Calculated properties

At the DFT-PBE level, half-Heusler HfNiSn (F-43m) (-4.5% uniaxial strain along [111], other dimensions held) shows a lowest zone-center optical phonon frequency (negative if imaginary) of 177.1 1/cm.

At the r²SCAN+SOC level, hexagonal NbScTe4 (P-6m2) (remark: doubtful: it includes the strain energy of another functional's geometry) shows a formation energy from the elements of -0.67 eV atom⁻¹.